First-principles data

[PBE] Au3Ga3Se4Te2, sheet (remark: doubtful): electron work function = 5.36 eV
[WC] HfZrTe2Se2, 2D form, biaxially strained in plane by +0.8% (remark: doubtful): electron work function = 4.94 eV